First-principles data

Q: What does PBEsol give for ordered SnSe0.5Te0.5 (space group R-3m) (pressurized to 3 GPa)?
A: The volume strain ε_V is -5.154 %.

Task: estimate the rev-vdW-DF2 result for ordered W0.5Mo0.5Te2 (space group P-6m2) (pressurized to 2 GPa).
Answer: volume strain ε_V -4.502 %

Q: What does PBEsol give for Sc2O2Se (space group I4/mmm) (pressurized to 5 GPa)?
A: The volume strain ε_V is -4.281 %.

Q: What does r²SCAN+D3(BJ) give for AlB3N3As (space group P3m1) (pressurized to 2 GPa)?
A: The volume strain ε_V is -3.701 %.